First-principles data

Task: estimate the HSE06 on r2SCAN geometries result for an O vacancy holding one H (charge 0; as H on metal; the missing O was bonded to 1 Ga and 2 Zn; nearest metals Zn at 1.7 Å, Ga at 1.8 Å, Zn at 2.1 Å, Zn at 3.1 Å and Zn at 3.2 Å) in a-In–Ga–Zn–O with cation ratio In:Ga:Zn = 1:1:4 (remark: not checked against measurements; a learned potential made the glass; it may ionize in a larger cell; this form is never the stable one in HSE06).
Answer: overall ESR hyperfine broadening from In, Ga and H nuclei (standard deviation σ) 113.9 mT, rms EPR linewidth ΔB_rms (whole pattern, In, Ga and H hyperfine structure, top-contributing nucleus left out) 14.2 mT and spin PR (fraction of the ~160-atom supercell) 0.031

Task: estimate the HSE06 on r2SCAN geometries result for an O vacancy holding one H (charge 0; as H on metal; the missing O was bonded to 1 In and 3 Ga; nearest metals Ga at 1.4 Å, Ga at 2.2 Å, In at 2.3 Å, Ga at 2.7 Å and Ga at 3.3 Å) in amorphous In-Ga oxide (In:Ga = 1:2) (remark: not checked against measurements; a learned potential made the glass; it may ionize in a larger cell; this form is never the stable one in HSE06).
Answer: overall ESR hyperfine broadening from In, Ga and H nuclei (standard deviation σ) 604.4 mT, rms EPR linewidth ΔB_rms (whole pattern, In, Ga and H hyperfine structure, top-contributing nucleus left out) 36.0 mT and spin PR (fraction of the ~180-atom supercell) 0.030

Task: estimate the LAK on r2SCAN geometries result for an O vacancy holding one H (charge 0; as H on metal; the missing O was bonded to 2 In and 2 Ga; nearest metals Ga at 2.0 Å, In at 2.1 Å, Ga at 2.2 Å, In at 2.2 Å and Zn at 3.4 Å) in amorphous In-Ga-Zn oxide (In:Ga:Zn = 2:3:1) (remark: not checked against measurements; a learned potential made the glass; it may ionize in a larger cell; this form is never the stable one in HSE06).
Answer: overall ESR hyperfine broadening from In, Ga and H nuclei (standard deviation σ) 421.8 mT, rms EPR linewidth ΔB_rms (whole pattern, In, Ga and H hyperfine structure, top-contributing nucleus left out) 71.2 mT and spin PR (fraction of the ~170-atom supercell) 0.043